{"formula": "CdP4", "sg": "P2_1/c, monoclinic", "xc": "HSE06", "formation energy [eV atom⁻¹]": -0.13}
{"formula": "eulytine (Bi4Si3O12)", "xc": "HSE06", "formation energy [eV atom⁻¹]": -2.04}